DFT results

Mo(110) (clean surface), bis(cyclopentadienyl)dihydridomolybdenum adsorbed on a full inhibitor layer of (dimethylamino)trimethylsilane (bound by SiMe3(NMe2) → SiC5H14N* + ½ H2; 2.0 per nm²), less one molecule per cell,, 1.54 nm² cell, gas at 10 Pa by transition-state theory on optB88-vdW//r²SCAN+rVV10 (remark: not checked against measurements; with estimated vibrations) -> log10 of the equilibrium site occupancy (fraction of sites) by the intact molecule at 250 °C, neglecting reactions 0.0
amorphous SiO2 with 4.1 OH/nm², HfCl4 adsorbed on a full inhibitor layer of butyltrihydroxysilane (bound by Si(nBu)(OH)3 + H* → SiC4H11O2* + H2O; 2.8 per nm²), 1.45 nm² cell, gas at 10 Pa by transition-state theory on optB88-vdW//r²SCAN+rVV10 (remark: not checked against measurements; one patch of a glass that a learned potential made; the slab has a lower form; with estimated vibrations) -> log10 of the equilibrium site occupancy (fraction of sites) by the intact molecule at 250 °C, neglecting reactions 0.0